DFT results

rhombohedral Ni3SnPbS2 in R-3m, no. 166 by DFT (PBE) (remark: doubtful) → density of states within about 0.4 eV of the Fermi level 0.480 states/eV per atom
PdAg2, thin film exposing the (001) face, roughly 9 Å in thickness, corresponding to a {110} face of the cubic parent by DFT (PBE) → density of states at the Fermi level 0.279 states/eV per atom
MoSTe in P63mc, sheet, 2 layers by DFT-LDA (remark: doubtful) → electron affinity 3.6 eV
Ag6AsPO8 in P23 by DFT (PBEsol) → density 6.662 g/cm³, mean distance to the nearest neighbour 1.893 Å, lattice constant a 6.033 Å
CoCu3 in Pm-3m, (111) surface, 4.1 Å film by DFT (PBE) (remark: doubtful: it includes the strain energy of another functional's geometry) → surface energy 1.4 J/m²
monoclinic Na5InS4 in P21/m, no. 11 by DFT (PBEsol) → computed band gap 2.0 eV
monoclinic NbS2Cl2 in C2/m, no. 12, 2D slab, N = 2 layers by PBE+D3(BJ) → electron affinity 4.0 eV
monoclinic ordered Sn0.5Ge1.5SiN4 in Pm, no. 6, neutral N-site vacancy (V_N) (site 1 of 8), 28 atoms per supercell, pure elements as reference by DFT (PBEsol) → formation energy 4.0 eV